DFT results

crystal; space group; case; method; remark; result
monoclinic As2Se3; #14; Mo interstitial (Mo_i); r²SCAN+rVV10; this charge state isn't settled; molybdenum Bader net charge at a total defect charge of 0 1.03 e
monoclinic InAl7N8; #8; Mo incorporated on the Al sublattice (Mo_Al), chemically ordered alloy, 4b site, 4 N neighbors, mean bond length 1.90 Å; r²SCAN; -; "molybdenum Bader net charge at a total defect charge of +3 2.32 e; molybdenum Bader net charge at a total defect charge of +2 2.09 e; molybdenum Bader net charge at a total defect charge of +1 1.82 e"
rutile TiO2; #136; Mo interstitial (Mo_i); r²SCAN; "the guest may have taken a host atom's site; this charge state isn't settled"; molybdenum Bader net charge at a total defect charge of +5 2.67 e
Mo(110) with an adatom; -; added Mo atom (originally bonded to 4 Mo) carrying 4 CO, A = 1.75 nm² per surface cell; r²SCAN+rVV10; a state may be metastable; "q_Bader(Mo) 1.34 e; sum of the Bader charges of the ligands -4.18 e; outward displacement Δz of the molybdenum atom 0.50 Å; no. of Mo-surface bonds left 0.0"
tetragonal GeSi3; #115; Mo interstitial (Mo_i), chemically ordered alloy; r²SCAN; may be far off, from a poor partition; molybdenum Bader net charge at a total defect charge of 0 0.18 e
hexagonal La2O3; P-3m1; Mo on La's site; r²SCAN; -; "molybdenum Bader net charge at a total defect charge of +3 2.79 e; molybdenum Bader net charge at a total defect charge of +2 2.49 e; molybdenum Bader net charge at a total defect charge of +1 2.16 e; molybdenum Bader net charge at a total defect charge of -1 1.32 e; molybdenum Bader net charge at a total defect charge of -2 0.93 e; molybdenum Bader net charge at a total defect charge of -3 0.65 e"
β-Ga2O3; -; Mo incorporated on the Ga sublattice (Mo_Ga), Wyckoff position 4i, 4-fold coordinated by O, average bond length 1.85 Å; r²SCAN; -; "molybdenum Bader net charge at a total defect charge of +3 2.77 e; molybdenum Bader net charge at a total defect charge of +2 2.52 e; molybdenum Bader net charge at a total defect charge of +1 2.22 e"
hawleyite (CdS); -; Mo incorporated on the Cd sublattice (Mo_Cd); r²SCAN; -; "molybdenum Bader net charge at a total defect charge of +2 1.53 e; molybdenum Bader net charge at a total defect charge of +1 1.38 e"
HfO2; P42/nmc; interstitial Mo; r²SCAN; this charge state isn't settled; molybdenum Bader net charge at a total defect charge of 0 0.86 e
zinc-blende InSb; F-43m; interstitial Mo; r²SCAN+rVV10; -; "molybdenum Bader net charge at a total defect charge of +2 0.48 e; molybdenum Bader net charge at a total defect charge of +1 0.41 e"
zincite (ZnO); -; Mo interstitial (Mo_i); r²SCAN; this charge state isn't settled; "molybdenum Bader net charge at a total defect charge of +3 1.78 e; molybdenum Bader net charge at a total defect charge of +2 1.52 e"
ZrO2; P42/nmc; interstitial Mo; r²SCAN; this charge state isn't settled; "molybdenum Bader net charge at a total defect charge of +6 2.67 e; molybdenum Bader net charge at a total defect charge of +5 2.40 e; molybdenum Bader net charge at a total defect charge of +3 1.82 e; molybdenum Bader net charge at a total defect charge of +2 1.53 e"